Simulation summary

PET-OMAD-S (machine-learned potential) run on cubic lithium bismuthide finished: average volume per atom = 18.4 A^3/atom
PBEsol run on Mg₂ScSn in P4/mmm, biaxially strained by -1.2% in the (001) plane finished: average volume per atom = 20.9 A^3/atom